{"formula": "monoclinic AuAl", "sg": "No. 11", "xc": "DFT-PBEsol", "density of states within about 0.4 eV of the Fermi level [states/eV per atom]": 0.261}
{"formula": "cubic BeCo", "sg": "No. 221", "xc": "DFT-PBEsol", "net magnetic moment [μB/atom]": 0.2}
{"formula": "rhombohedral La3FeO6", "sg": "No. 146", "xc": "DFT-PBEsol", "largest spin moment on one atom [μB]": 3.959}
{"formula": "tetragonal Fe6PtGe", "sg": "No. 123", "xc": "DFT-r2SCAN", "net magnetic moment [μB/atom]": 2.1}